First-principles data

r2SCAN gives a (110)-cut slab of In<sub>2</sub>Cs<sub>2</sub>As<sub>2</sub>S (slab thickness of about 12 Å, indexed in the ordered cell, Cs atoms nearest the surface replaced with K) an IP of 3.88 eV.
HSE06 gives a sheet of MnNi2S6 in C2/m (1 layer) an IP of 5.99 eV.
PBEsol gives the (11-20) surface of rhombohedral SrBaTe<sub>2</sub> in R3m (4.7 Å thick) an IP of 4.19 eV.
TPSS predicts that a sheet of CdAt2 in P-3m1 (2 layers) has an IP of 5.78 eV.
PBEsol predicts that the (110) surface of TiMoGe4 in F222 (8.5 Å film) has an IP of 4.13 eV.
PBEsol predicts that the (010) surface of monoclinic VTa<sub>2</sub>O<sub>6</sub> in C2/m (7.4 Å thick) has an IP of 3.02 eV.
optPBE-vdW predicts that the (010) surface of monoclinic Nb<sub>2</sub>Mg<sub>2</sub>O<sub>7</sub> in C2/m (13.1 Å thick) has an IP of 7.25 eV.
BEEF-vdW gives the (11-20) surface of rhombohedral Hg<sub>2</sub>Cd<sub>3</sub>SeTe<sub>4</sub> in R3m (4.5 Å thick) an IP of 5.50 eV.